DFT results

La3PS6 (Cmc21); r2SCAN+rVV10; conduction-band density-of-states effective mass: 4.5 m₀; conduction band effective density of states Nc at 300 K: 2.4e+20 cm^-3; spacing of the two lowest CBs: 0.00 eV; effective mass (holes): 1.8 m₀; hole density-of-states effective mass: 3.9 m₀; NV (300 K): 2e+20 cm^-3
Li4ScSbO6 (C2, No. 5); r2SCAN; conduction-band density-of-states effective mass: 0.73 m₀; conduction band effective density of states Nc at 300 K: 1.6e+19 cm^-3; spacing of the two lowest CBs: 1.67 eV; effective mass (holes): 2.9 m₀; hole density-of-states effective mass: 5.5 m₀; NV (300 K): 3.3e+20 cm^-3
Pb3TcO6 (Cmc21, No. 36); r2SCAN+rVV10; conduction-band density-of-states effective mass: 2.5 m₀; conduction band effective density of states Nc at 300 K: 9.8e+19 cm^-3; energy separation to the next conduction band of the same spin: 0.00 eV; effective mass (holes): 7.2 m₀; hole density-of-states effective mass: 6.4 m₀; NV (300 K): 4.1e+20 cm^-3
Na2TlCrBr6 (R3, No. 146); r2SCAN+U+rVV10; conduction-band density-of-states effective mass: 2.2 m₀; conduction band effective density of states Nc at 300 K: 8.1e+19 cm^-3; energy separation to the next conduction band of the same spin: 0.09 eV; energy of the opposite-spin conduction band minimum above the CBM: 1.51 eV; effective mass (holes): 3.1 m₀; hole density-of-states effective mass: 7.3 m₀
Rb3Zn2VF9 (P-3m1, No. 164); r2SCAN+U; conduction-band density-of-states effective mass: 0.31 m₀; conduction band effective density of states Nc at 300 K: 4.4e+18 cm^-3; energy separation to the next conduction band of the same spin: 2.04 eV; energy of the opposite-spin conduction band minimum above the CBM: 0.14 eV; hole density-of-states effective mass: 39 m₀; NV (300 K): 6.1e+21 cm^-3
K2Cu2HgBr6 (C2/m, No. 12); r2SCAN+rVV10; conduction-band density-of-states effective mass: 0.49 m₀; conduction band effective density of states Nc at 300 K: 8.7e+18 cm^-3; spacing of the two lowest CBs: 3.04 eV; effective mass (holes): 1.5 m₀; hole density-of-states effective mass: 2.1 m₀; NV (300 K): 7.4e+19 cm^-3
Hg2MoO3(SeO3) (Pbcm, No. 57); r2SCAN; conduction-band density-of-states effective mass: 1.6 m₀; conduction band effective density of states Nc at 300 K: 4.9e+19 cm^-3; spacing of the two lowest CBs: 0.00 eV; effective mass (holes): 2.5 m₀; hole density-of-states effective mass: 4.4 m₀; NV (300 K): 2.3e+20 cm^-3
Bi2S6O21 (P-1, No. 2); r2SCAN; conduction-band density-of-states effective mass: 4.2 m₀; conduction band effective density of states Nc at 300 K: 2.2e+20 cm^-3; spacing of the two lowest CBs: 0.01 eV; hole density-of-states effective mass: 14 m₀; NV (300 K): 1.4e+21 cm^-3; energy separation between the two highest valence bands: 0.03 eV
Fr5Rb3H8 (R-3m, No. 166); r2SCAN+rVV10; conduction-band density-of-states effective mass: 0.43 m₀; conduction band effective density of states Nc at 300 K: 7.2e+18 cm^-3; spacing of the two lowest CBs: 0.10 eV; effective mass (holes): 0.79 m₀; hole density-of-states effective mass: 1.5 m₀; NV (300 K): 4.6e+19 cm^-3
C13H11Cl2NO4 (P-1, No. 2); r2SCAN+rVV10; conduction-band density-of-states effective mass: 11 m₀; conduction band effective density of states Nc at 300 K: 9.1e+20 cm^-3; spacing of the two lowest CBs: 0.07 eV; effective mass (holes): 18 m₀; hole density-of-states effective mass: 11 m₀; NV (300 K): 8.8e+20 cm^-3
Tl2PbO4 (Fd-3m, No. 227); r2SCAN; conduction-band density-of-states effective mass: 7.2 m₀; conduction band effective density of states Nc at 300 K: 4.8e+20 cm^-3; spacing of the two lowest CBs: 0.70 eV; effective mass (holes): 1.4 m₀; hole density-of-states effective mass: 11 m₀; NV (300 K): 9.2e+20 cm^-3
C13H12N2O4S2 (P-1); r2SCAN+rVV10; conduction-band density-of-states effective mass: 10 m₀; conduction band effective density of states Nc at 300 K: 8.1e+20 cm^-3; spacing of the two lowest CBs: 0.08 eV; effective mass (holes): 3.1 m₀; hole density-of-states effective mass: 4.1 m₀; NV (300 K): 2.1e+20 cm^-3
Li2Mn3I8 (R-3m, No. 166); r2SCAN+U+rVV10; conduction-band density-of-states effective mass: 4.8 m₀; conduction band effective density of states Nc at 300 K: 2.6e+20 cm^-3; energy separation to the next conduction band of the same spin: 0.01 eV; effective mass (holes): 1.9 m₀; hole density-of-states effective mass: 4.4 m₀; NV (300 K): 2.3e+20 cm^-3
Er3B5O12 (Pmna, No. 53); r2SCAN; conduction-band density-of-states effective mass: 1.4 m₀; conduction band effective density of states Nc at 300 K: 4.3e+19 cm^-3; spacing of the two lowest CBs: 0.06 eV; effective mass (holes): 5.3 m₀; hole density-of-states effective mass: 7.3 m₀; NV (300 K): 4.9e+20 cm^-3
CdIn4As4Se (R3m, No. 160); r2SCAN+rVV10; conduction-band density-of-states effective mass: 0.021 m₀; conduction band effective density of states Nc at 300 K: 7.9e+16 cm^-3; spacing of the two lowest CBs: 0.89 eV; effective mass (holes): 0.62 m₀; hole density-of-states effective mass: 1.3 m₀; NV (300 K): 3.7e+19 cm^-3
C11H13N2O2PS (P-1, No. 2); r2SCAN+rVV10; conduction-band density-of-states effective mass: 11 m₀; conduction band effective density of states Nc at 300 K: 9.3e+20 cm^-3; spacing of the two lowest CBs: 0.01 eV; effective mass (holes): 6.1 m₀; hole density-of-states effective mass: 6.7 m₀; NV (300 K): 4.3e+20 cm^-3